Computed values

Formula	Space group	Case	Method	Remark	Result
NiAl (nickel monoaluminide)	#221	interstitial O, O$_{2}$ partial pressure of 1 bar, provided no compound precipitates	RPBE on rescaled r2SCAN geometries	not checked against measurements; beyond the dilute limit, so only a formal value	log10 of the solubility in O atoms per host atom (100 °C) -0.7; log10 of the solubility in O atoms per host atom (400 °C) -1.8
La2CuGe6	Amm2	r2SCAN structure, axes b < a < c	r2SCAN	-	product ρλ of resistivity and mean free path (constant mean free path, along a) 22.3 ×10⁻¹⁶ Ω m²; product ρλ of resistivity and mean free path (constant mean free path, along b) 19.1 ×10⁻¹⁶ Ω m²; product ρλ of resistivity and mean free path (constant mean free path, along c) 49.7 ×10⁻¹⁶ Ω m²; product ρλ of resistivity and mean free path (constant mean free path, from the conductivity's mean over directions) 25.6 ×10⁻¹⁶ Ω m²
5-layer stack of BN in Ab Ca Ab Bc Ca stacking	-	site letters run upward through the stack, cations lowercase and anions uppercase	HSE06 on r2SCAN+rVV10 geometries	not checked against measurements	mean electrostatic potential at layer 2's atoms minus layer 1's (from the bottom) -87.8 mV; mean electrostatic potential at layer 3's atoms minus layer 2's (from the bottom) 115.1 mV; mean electrostatic potential at layer 4's atoms minus layer 3's (from the bottom) 117.5 mV; mean electrostatic potential at layer 5's atoms minus layer 4's (from the bottom) 91.7 mV
gaseous VOBr2	-	name: dibromooxovanadium	PBE0-D3(BJ)//ωB97X-D3(BJ)	not checked against measurements	adiabatic ionization energy 9.65 eV; vertical electron affinity 2.69 eV; adiabatic electron affinity 3.00 eV; anion vertical detachment energy 3.32 eV
4H-silicon carbide	#186	substitutional K on the Si site, at the 2a Wyckoff position with 4 C nearest neighbours, average distance 1.88 Å	r2SCAN	-	Bader charge of the K atom (defect charge 0) 0.69 e; Bader charge of the K atom (defect charge -1) 0.67 e; Bader charge of the K atom (defect charge -2) 0.66 e; Bader charge of the K atom (defect charge -3) 0.64 e
the gas-phase dissociative electron attachment e⁻ + PtF5 → PtF4⁻ + F	-	-	B2GP-PLYP-D3(BJ)//ωB97X-D3(BJ)	not checked against measurements	thermochemical threshold energy at 0 K -3.94 eV
fluorinated monoclinic HfO2(-111), with 18.3 F per nm²	-	-	HSE06//r2SCAN+rVV10	the surface is metastable, as it has a lower form; a thin slab's edges, which may be those of its other face	valence band maximum relative to the vacuum level -10.54 eV; conduction band minimum relative to the vacuum level -4.21 eV
amorphous Al$_{2}$O$_{3}$ with 7.2 OH per 100 Å² of surface	-	Mo(CO)6 adsorbed on a full inhibitor layer of methanesulfonic acid (bound by MeSO3H + OH* → CH3SO3* + H2O; 3.6 per nm²), slab cell with a surface area of 1.11 nm²	transition-state theory on ωB97M-V//r2SCAN+rVV10	not checked against measurements; one patch of a glass that a learned potential made; the slab has a lower form; with estimated vibrations	Arrhenius activation energy of molecular desorption (250 °C) 0.50 eV; log10 of the rate constant of molecular desorption in s⁻¹ (150 °C) 10.4; log10 of the rate constant of molecular desorption in s⁻¹ (250 °C) 11.6; log10 of the rate constant of molecular desorption in s⁻¹ (350 °C) 12.4
AlN:Mg,Ta (25 and 12.5 cat%, respectively), layered hexagonal structure with the layers fixed flat	-	Al$_{30}$Mg$_{12}$Ta$_{6}$N$_{48}$ SQS supercell, one configuration, coherent with wurtzite (0001) at -2% biaxial strain	HSE06 on r2SCAN+rVV10 geometries	not checked against measurements	highest filled level relative to the wurtzite film's (aligned at the anions) 0.33 eV; lowest empty level relative to the wurtzite film's (aligned at the anions) -0.70 eV
amorphous Al2O3 between Pt(111) electrodes	-	Al atom (bonded to 5 O at 1.81 to 2.02 Å; 3.9 Å into the amorphous Al2O3 from the electrode's outer plane) in a stack	r2SCAN ΔSCF	atoms' shifts narrowly missed their lab check; one small model of the interface; the shift's zero is unsure by a few tenths of an eV; the frozen core made Al's shifts 12% off in test molecules	core-level Al 2p binding-energy shift (relative to the mean line 3 to 5.5 Å from the metal in the amorphous Al2O3) 0.24 eV
W	Im-3m	Pt on W's site at the 1/2⟨111⟩ edge dislocation, Burgers vector 1/2⟨111⟩, line along ⟨112⟩, glide plane (110), one defect per 7.7 Å of line	PBEsol	-	distance from Pt to its nearest atom (at the core) 2.53 Å; Löwdin charge of Pt (at the core) 0.44 e; distance of its best site from the core's centre 1.0 Å; excess Voronoi volume of its best site in the clean core -2.8 %
surface step NiCl$_{2}$* + SiH$_{3}$* → NiCl* + SiH$_{3}$Cl* on the silicon-terminated (111) face of NiSi$_{2}$	-	-	rev-vdW-DF2	this method missed its lab check; the saddle is only one stage's, and another may be higher; DFT didn't follow the whole path	activation barrier from the separately adsorbed reactants 0.80 eV
BI$_{2}$ + F⁻ channel of DEA to gaseous BFI$_{2}$	-	-	r2SCAN-D4//ωB97X-D3(BJ)	not checked against measurements	thermochemical threshold energy at 0 K 3.44 eV
α-AlF$_{3}$ (01$\bar{1}$2) surface with one additional AlF$_{3}$ unit on it	-	reaction Al* + 3 F* + Hacac(g) → AlF2(acac)(g) + HF(g) at the added Al atom (originally bonded to 5 F), A = 1.92 nm² per surface cell	RPBE//r2SCAN+rVV10	r2SCAN+rVV10 missed its lab check on which materials etch	overall reaction energy per atom removed 0.93 eV
decomposition of surface-bound Ti(CH$_{2}$)Cl$_{3}$ to surface-bound TiCl$_{3}$ and CH$_{2}$ on aluminum-terminated Al$_{3}$Ti(110)	-	-	RPBE//rev-vdW-DF2	this method puts whole depositions too far uphill	reaction energy (each species adsorbed separately) 0.06 eV
amorphous 4:2:3 indium-gallium-zinc oxide	-	In atom (with a share of the trapped electrons; neighbours O at 2.13, 2.13, 2.22 and 2.31 Å; nearest metal Ga at 2.57 Å; 3.84 Å from the defect) at interstitial H (charge -1; as a hydroxyl; nearest metals Zn at 2.4 Å, Zn at 2.6 Å, Ga at 2.7 Å, In at 2.8 Å and In at 2.8 Å)	r2SCAN	not checked against measurements; a learned potential made the glass; metals trap two of the electrons, and in HSE06 such forms are almost never as stable as charge +1; without the cell's charged background, about 0.2 eV higher per unit of positive charge; with the core hole its sign may differ	initial-state In 1s binding-energy shift (relative to its element's mean in the defect-free film) 0.12 eV; initial-state In 1s binding-energy shift (relative to the same atom without the defect) 0.00 eV
a Ge dangling bond (backed by three Ge) near the interface of Al2O3 on Ge(001)	-	0.7 Å into the Ge from interface 1, the upper (001) face of Ge against Al2O3, total charge 0, reaction: Ge-H → bare Ge + H in a nearby bond	HISS	one path at one site in one model; the bonds that change differ from those named; may include a change elsewhere in the stack; more than one step, with one saddle converged; not checked against measurements	forward barrier 1.62 eV; reverse barrier 0.52 eV
the gas-phase reaction Ru(chd)(CO)2 + SiH3NHSiH3 → RuH(N(SiH3)2)(chd)(CO)2	-	second reactant: a molecular model of an imide bridge; surface modeled: silicon nitride; chd: 1,3-cyclohexadiene	r2SCAN-D4//ωB97X-D3(BJ)	not checked against measurements; part of the path wasn't followed, so the barrier may be higher	activation enthalpy at 298 K (from separated reactants, singlet path) 53.7 kJ/mol
surface reaction AlHCl_ads → AlH_ads + Cl_ads on single-crystal Ir(111)	-	-	rev-vdW-DF2	the barrier may be far too high, as the path may not begin at the reactant's lowest pose	Al-Cl distance in the transition state (breaking bond) 3.71 Å; magnitude of the transition state's imaginary frequency (rigid slab) 49 cm-1; net Bader charge on the adsorbate in the transition state 0.96 e; zero-point correction to the forward barrier -0.04 eV
gaseous MoBr(CO)3	-	name: bromotricarbonylmolybdenum	binary-encounter-Bethe (BEB) theory on Hartree-Fock orbitals with an ωB97M-V threshold	not checked against measurements; Hartree-Fock's electronic state may differ from DFT's	total electron-impact ionization cross section at 10 eV 0.148 Å²; total electron-impact ionization cross section at 12 eV 0.864 Å²; total electron-impact ionization cross section at 15 eV 2.60 Å²; total electron-impact ionization cross section at 20 eV 5.40 Å²; total electron-impact ionization cross section at 30 eV 10.2 Å²; total electron-impact ionization cross section at 50 eV 14.4 Å²
bare TiN(100)	-	reaction Ru(C6H6)(chd) → Ru(chd)* + C6H6* (Ru(C6H6)(chd) = (benzene)(1,3-cyclohexadiene)ruthenium) at a full inhibitor layer of aniline (bound by aniline → C6H6N* + ½ H2; 4.5 per nm²), less one molecule per cell,, 1.78 nm² cell	rev-vdW-DF2//r2SCAN+rVV10	not checked against measurements; from a constrained structure, not a true saddle	transition-state energy (relative to the separated reactants) 2.69 eV; shift of the transition-state energy by the inhibitor (inhibited less uninhibited surface, each at its best site) 3.39 eV
gaseous HfH	-	name: hafnium monohydride	CCSD(T)//ωB97X-D3(BJ)	not checked against measurements; includes a large, rough spin-orbit shift	vertical ionization energy 6.91 eV; adiabatic ionization energy 6.86 eV
calcium- and silicon-codoped wurtzite GaN, with 16.7% and 16.7% of cation sites occupied, respectively	-	cell and ions relaxed to zero stress, one Ga$_{32}$Ca$_{8}$Si$_{8}$N$_{48}$ SQS cell, single ferroelectric domain	r2SCAN	the same calculation in r2SCAN+rVV10 missed its lab check; functionals disagree widely	piezoelectric constant d33 3.4 pm/V; piezoelectric constant d33,f of a clamped film (along c) 2.06 pm/V
uncovered TiN(100) vs. amorphous Si$_{3}$N$_{4}$ functionalized with NH$_{2}$ at 4.3/nm² and NH at 4.3/nm²	-	initial uptake of bis(ethylcyclopentadienyl)ruthenium after the inhibitor pivalic acid (100 Pa; a layer with a one-molecule gap in each cell wherever it stays), precursor pressure of 10 Pa	transition-state theory on rev-vdW-DF2//r2SCAN+rVV10 (no better than guessing on published processes)	this method missed its lab check on sticking probabilities; first steps on ideal surfaces, not a film's selectivity; one patch of a glass that a learned potential made; the slab has a lower form; this approach missed its lab check on selectivity; uptake on Si3N4 may be too high; uptake on TiN(100) may be too low	log10 of the uptake rate on TiN(100) over that on Si3N4 (150 °C) -42.5; log10 of the uptake rate on TiN(100) over that on Si3N4 (250 °C) -34.3; log10 of the uptake rate on TiN(100) over that on Si3N4 (350 °C) -28.7